DFT results

With DFT-HSE06, we obtain for NaLiTe (P4_2/mmc) a lattice constant a of 4.916 Å, a lattice constant c of 6.960 Å, a density of 3.111 g/cm³ and a mean distance to the nearest neighbour of 3.011 Å. Calculations on CoIrPt4 (C2/m) with DFT-PBEsol yield a lattice constant a of 4.704 Å, a lattice constant b of 8.198 Å, a lattice constant c of 2.720 Å, a density of 20.03 g/cm³, a mean distance to the nearest neighbour of 2.687 Å and a mean distance from Ir to its 12 nearest neighbours of 2.717 Å.